Simulation summary

DFT-PBEsol predicts that the (001) surface plane of tetragonal RuO₂ [P4₂/mnm, no. 136] (7.7 Å thick film) has an average DOS within approximately ±0.2 eV of the Fermi level of 0.488 states/eV per atom.